Formula & Symmetry & System & Method & Result & experiment \\
\hline
Sc₄Ru₇Ge₆ & Im3̄m & arsenic incorporated on the germanium sublattice (As_Ge), 1 out of 12 & PET-OMAD-S (machine-learned potential) & substitutional energy -0.53 eV & - \\
hexagonal InGaO₃ & P6₃/mmc & - & DD-RSH-CAM & theoretical width of the largest electronic gap close to E_F 4.401 eV; theoretical HOMO-LUMO gap 4.401 eV & InGaO3 (β-Ga2O3 type, C2/m): band gap = 3.3 eV (approximate) \\
HfRhZn2 & Cmm2 & - & r2SCAN+SOC & theoretical VBM–CBM gap 0.00 eV & - \\
TiAu2Al & P4/mmm & - & OFR2 & net magnetization 0.26 μB/atom & - \\
GdSi & - & (010) film, about 8 Å thick, with Ti for the outermost Gd & DFT (r2SCAN) & net magnetization 2.22 μB/atom & - \\
Nb₄Au & C2/m & (100) facet, slab thickness = 6.7 Å & hybrid DFT (HSE06) & E_vac − E_F 3.39 eV & - \\
Rb₂KAg₃Sb₂ & R3̄m & - & r2SCANh & theoretical width of the largest electronic gap close to E_F 1.958 eV; theoretical HOMO-LUMO gap 1.958 eV & - \\
Ag₂In & - & slab model of the (101) surface, thickness ≈ 8 Å, indexed as {610} in the underlying cubic cell, Au substituted for the outermost In & HISS & theoretical VBM–CBM gap 0.00 eV & - \\